[DFT-PBEsol] Nb4Sn3 (I4/mmm, No. 139), (101) surface, 7.0 Å film: density of states within about 0.2 eV of the Fermi level = 0.725 states/eV per atom
[PET-OMAD-S (machine-learned potential)] Ir2Bi2TeS (P21, No. 4): volume = 21 Å³ per atom
[DFT-r2SCAN] CaPd2GeSi (I4mm, No. 107), substitutional Sn on the Si site (Sn_Si), 1 in 5: substitution energy = 0.5 eV
[DFT-PBEsol] La2PdCu3Sn4 (C222, No. 21), substitutional Ge on the Sn site (Ge_Sn) (site 2 of 3), 1 in 12: substitution energy = 0.0 eV
[DFT-HSE06] V2SnO6 (P-31m), (11-20) surface, 4.9 Å film (remark: doubtful: this k-mesh is coarse for a metal): ionization energy = 7.3 eV
[DFT-r2SCAN] niobium (P63/mmc, No. 194), (10-10) surface, 14.1 Å film: calculated band gap = 0.0 eV; vs experiment: bulk Nb (phase not stated): band gap = 0 eV (a metal, no gap)
[SOGGA] PuPt2Si2 (P4/nmm, No. 129) (remark: not the ground state): density of states within about 0.2 eV of the Fermi level = 2.230 states/eV per atom, spin polarisation near the Fermi level = 76.04 %, largest spin moment on one atom = 5.025 μB
[DFT-HSE06] CoRuPt2Ni6Al6 (Imm2, No. 44): formation energy = -0.5 eV per atom
[DFT-HSE06] Co2AlSi2 (P-3m1, No. 164), substitutional Ti on the Al site (Ti_Al), 1 in 6: density of states within about 0.4 eV of the Fermi level = 0.233 states/eV per atom
[DFT-r2SCAN] YSi2 (P6/mmm), Pd substituting for Si, 1 in 16: density of states within about 0.4 eV of the Fermi level = 0.407 states/eV per atom
[DFT-HSE06] Zn6S5Se (C2, No. 5), (100) surface, 5.7 Å film: mean distance to the nearest neighbour = 2.299 Å, distance between the film's outermost nuclei = 4.075 Å, shortest distance between two atoms = 2.265 Å
[EV93] BaAg2VS4 (I222, No. 23), (010) surface, 7.0 Å film: magnetic moment = 0.1 μB per atom